Computed values

Calculations on Pd$_{2}$CoNi$_{3}$Sn$_{8}$ [P1, No. 1] with N12 (remark: doubtful: it includes the strain energy of another functional's geometry) yield an enthalpy of formation of -0.41 eV per atom.
Calculations on ordered Mg$_{0.2}$Cd$_{0.8}$S [I$\bar{4}$, No. 82] with DFT (PBEsol) yield an enthalpy of formation of -0.78 eV per atom.
With hybrid DFT (HSE06), we obtain for a 2D form of CrPd$_{2}$O$_{6}$ [C2/m, No. 12] (1L nanosheet) (remark: doubtful: it includes the strain energy of another functional's geometry) an enthalpy of formation of -0.72 eV per atom.
Calculations on a sheet of Sn2WMo2S10 [Cm] (1 layer) with rVV10 yield an enthalpy of formation of -0.45 eV per atom.
Calculations on TaAuAl [P4/nmm] with DFT (r2SCAN) yield an enthalpy of formation of -0.26 eV per atom.
Calculations on WV$_{3}$Se$_{8}$ [Cm, No. 8] with HSE06+D3(BJ) (remark: doubtful: it includes the strain energy of another functional's geometry) yield an enthalpy of formation of -0.76 eV per atom.
With DFT (r2SCAN), we obtain for a 2D form of InGa$_{2}$Te$_{2}$Se [Cm, No. 8] (1L nanosheet) (remark: doubtful: it includes the strain energy of another functional's geometry) an enthalpy of formation of -0.49 eV per atom.
Calculations on NbMo$_{4}$ [I4/m, No. 87] with MACE-MPA-0 (machine-learned potential) yield an enthalpy of formation of -0.07 eV per atom.
Calculations on Sc$_{5}$SiS$_{4}$ [I4/m, No. 87] with DFT (LDA) (remark: doubtful: it includes the strain energy of another functional's geometry) yield an enthalpy of formation of -1.93 eV per atom.
Calculations on Ru$_{2}$Ni [Cmcm, No. 63] with hybrid DFT (HSE06) (remark: doubtful: it includes the strain energy of another functional's geometry) yield an enthalpy of formation of 0.16 eV per atom.
With DFT (r2SCAN), we obtain for Ti$_{3}$Fe$_{5}$RuSiGe$_{2}$ [Cm, No. 8] an enthalpy of formation of -0.43 eV per atom.
With DFT (LDA), we obtain for U$_{2}$Ir$_{2}$Sn [P4/mbm, No. 127] (remark: doubtful: it includes the strain energy of another functional's geometry) an enthalpy of formation of -0.37 eV per atom.
Calculations on SrNiAl$_{2}$ [R3m, No. 160] with DFT (PBEsol) yield an enthalpy of formation of -0.34 eV per atom.
Calculations on Sr$_{4}$IrRuO$_{8}$ [Cmmm, No. 65] with MS-B86bl (remark: doubtful: it includes the strain energy of another functional's geometry) yield an enthalpy of formation of -1.89 eV per atom.
Calculations on Ga$_{2}$SnBi$_{2}$ [I4/mmm, No. 139] with DFT (PBEsol) yield an enthalpy of formation of 0.08 eV per atom.
With PET-OMat-S (machine-learned potential), we obtain for HfTiNbMn$_{3}$ [I4/mmm, No. 139] an enthalpy of formation of -0.19 eV per atom.
With DFT (r2SCAN), we obtain for La$_{5}$Zn$_{4}$Al [P4/mmm, No. 123] an enthalpy of formation of -0.33 eV per atom.
Calculations on Ce$_{3}$YAg$_{8}$In$_{4}$ [Pm$\bar{3}$m, No. 221] with DFT (PBEsol) yield an enthalpy of formation of -0.30 eV per atom.
With hybrid DFT (HSE06), we obtain for ZrNbNO3 [P21] an enthalpy of formation of -2.66 eV per atom.
Calculations on Ba$_{3}$SrN$_{2}$FBr [Pm, No. 6] with SevenNet-0+D3(BJ) (machine-learned potential) yield an enthalpy of formation of -1.66 eV per atom.
With PBEsol+D3, we obtain for CsK$_{5}$S$_{6}$ [Amm2, No. 38] (remark: doubtful: it includes the strain energy of another functional's geometry) an enthalpy of formation of -1.05 eV per atom.
Calculations on MgLaNO [Pca2$_{1}$, No. 29] with DFT (r2SCAN) yield an enthalpy of formation of -2.17 eV per atom.
Calculations on W2V2S2Te5Se [Cm] with r2SCAN+D3(BJ) yield an enthalpy of formation of -0.44 eV per atom.
Calculations on tetragonal DyCu2Si2 [#139] with DFT (r2SCAN) yield an enthalpy of formation of -0.59 eV per atom.
With DFT (PBEsol), we obtain for Nb$_{2}$MoZn [P4/mmm, No. 123] an enthalpy of formation of -0.07 eV per atom.
With hybrid DFT (HSE06), we obtain for Nb$_{4}$SnSe$_{8}$ [F$\bar{4}$3m, No. 216] (remark: doubtful: it includes the strain energy of another functional's geometry) an enthalpy of formation of -0.86 eV per atom.
With hybrid DFT (HSE06), we obtain for CdHg$_{2}$SeTe$_{2}$ [Cmc2$_{1}$, No. 36] (remark: doubtful: it includes the strain energy of another functional's geometry) an enthalpy of formation of -0.40 eV per atom.
Calculations on barium stannate [R$\bar{3}$c, No. 167] with RPA@r2SCAN (remark: doubtful: it includes the strain energy of another functional's geometry) yield an enthalpy of formation of -2.53 eV per atom.
With DFT (r2SCAN), we obtain for SrCoNi$_{2}$ [R$\bar{3}$m, No. 166] an enthalpy of formation of 0.00 eV per atom.
With DFT (PBEsol), we obtain for LiMgH$_{3}$ [R$\bar{3}$, No. 148] an enthalpy of formation of -0.29 eV per atom.
With N12, we obtain for InFe$_{2}$Co$_{9}$N$_{3}$ [P$\bar{3}$m1, No. 164] (remark: doubtful: it includes the strain energy of another functional's geometry) an enthalpy of formation of -0.03 eV per atom.
Calculations on Y$_{2}$ZnAl [Fm$\bar{3}$m, No. 225] with DFT (r2SCAN) yield an enthalpy of formation of -0.45 eV per atom.